Calculated properties

With r²SCAN, we obtain for Pt5Cu2 (C2/c) a calculated density of 18.19 g cm⁻³, a ΔE vs. competing phases of 77 meV per atom, a cohesive energy of the solid of 5.22 eV atom⁻¹ and a N(EF) of 0.91 per eV per atom.
Calculations on Tl3TaSe2S2 (Fmm2) with r²SCAN yield a calculated energy gap of 2.4 eV.
With r²SCAN, we obtain for the (101) surface of Pb2MgO3 (Pnma) a surface energy of 0.3 J m⁻².
With r²SCAN, we obtain for the (100) surface of Cu4Al (P2_13) a WF of 4.5 eV.
With r²SCAN, we obtain for Li2CaO2 (P-3m1) a net spin moment of 0.0 μB per atom.
With r²SCAN, from the Fermi surface, we obtain for Mn2Al (I4/mmm) a mean plasma energy ħω_p of 4.08 eV.
With r²SCAN+U, we obtain for CuVO3 (C2/c) a calculated energy gap of 1.1 eV.
With r²SCAN, against HSE06's band edges, we obtain for Cr_Ag in Ag3Cu3P2S8 (P1) a depth of the donor charge transition level from the CBM of 1.42 eV, an acceptor energy level EA measured from the top of the valence band of 2.20 eV and an ionisation energy of the defect's deepest level with respect to the closer band edge of 0.92 eV.